DFT results

Formula; Space group; System; Functional; Remark; Result
monoclinic bismuth diselenide (BiSe2); C2/m; -; HSE06 + SOC; -; "undoped Seebeck coefficient along the best-conducting direction at 300 K -218 uV/K; undoped Seebeck coefficient along the best-conducting direction at 600 K -70 uV/K; undoped Seebeck coefficient along the best-conducting direction at 900 K -8 uV/K; Seebeck coefficient S of the undoped material at 300 K along the axis of second-highest conductivity -506 uV/K; Seebeck coefficient S of the undoped material at 600 K along the axis of second-highest conductivity -267 uV/K; Seebeck coefficient S of the undoped material at 900 K along the axis of second-highest conductivity -202 uV/K"
cubic MnFeCoSi; F-43m; -; r²SCAN; without LO-TO splitting; highest optical phonon frequency at Γ 335 cm⁻¹
rhombohedral Ag6MgF12; R-3; -; r²SCAN; -; E_f -1.7 eV per atom
triclinic SrGa2(P2O7)2; P-1; -; r²SCAN; -; "RMS atomic displacement (P, a axis, 298 K) 0.064 Å; rms displacement of P along the b axis at 298 K 0.064 Å; root mean square atomic displacement (P, ∥ c, 298 K) 0.068 Å; RMS atomic displacement (O, a axis, 298 K) 0.089 Å; rms displacement of O along the b axis at 298 K 0.090 Å; root mean square atomic displacement (O, ∥ c, 298 K) 0.088 Å"
triclinic silver(II) pyrosulfate (AgS2O7); P-1; -; r²SCAN; -; "average on-site force constant of Ag 169 N/m; average on-site force constant of S 1153 N/m; average on-site force constant of O 369 N/m"
orthorhombic SrCaMgSbP; Cmc21; at 600 K; r²SCAN+rVV10; -; "phonon thermal conductivity (κ_ph) 1.6 W/m·K; isotopically pure lattice thermal conductivity 1.6 W/m·K; lattice thermal conductivity including grain-boundary scattering (100 nm grains) 1.2 W/m·K; lattice component of thermal diffusivity 1.1 mm²/s; volumetric specific heat at constant volume 1.44 MJ/(m³ K); heat-capacity-weighted mean anharmonic linewidth relative to frequency (%) 3.0"
BaCaGa4O8; P-31m; -; r²SCAN; -; "root mean square atomic displacement (Ba, ∥ c, 298 K) 0.083 Å; u_rms,⊥c(Ba, 298 K) 0.112 Å; root mean square atomic displacement (Ca, ∥ c, 298 K) 0.070 Å; u_rms,⊥c(Ca, 298 K) 0.083 Å; root mean square atomic displacement (Ga, ∥ c, 298 K) 0.079 Å; u_rms,⊥c(Ga, 298 K) 0.072 Å"
K2Au2SnS4; P-1; -; r²SCAN+rVV10; without LO-TO splitting; highest optical phonon frequency at Γ 364 cm⁻¹
half-Heusler YNiSb; -; electron transport; HSE06 + SOC; -; "Seebeck coefficient S at T = 300 K and doping concentration 1e+18 cm⁻³ -585 uV/K; Seebeck coefficient S at T = 300 K and doping concentration 1e+19 cm⁻³ -388 uV/K; Seebeck coefficient S at T = 300 K and doping concentration 1e+20 cm⁻³ -194 uV/K; Seebeck coefficient S at T = 300 K and doping concentration 1e+21 cm⁻³ -49 uV/K"
monoclinic ordered AgBSe1.5S0.5; C2; electron transport; HSE06 + SOC; -; "Seebeck coefficient S at T = 900 K and doping concentration 1e+18 cm⁻³ -506 uV/K; Seebeck coefficient S at T = 900 K and doping concentration 1e+19 cm⁻³ -312 uV/K; Seebeck coefficient S at T = 900 K and doping concentration 1e+20 cm⁻³ -150 uV/K"
orthorhombic Ta2NbO7F; Cmmm; -; r²SCAN; has imaginary modes; "electronic dielectric constant 5.41; refr. index 2.33; n_max − n_min 0.468; reflectance R (hν < E_g) 0.159; electronic contribution to the polarizability 18.8 Å³ per formula unit; ω_LO,max 962 cm⁻¹"
PdS2O7; P21/c; -; r²SCAN; -; constant-volume specific heat capacity at 298 K 0.568 J g⁻¹ K⁻¹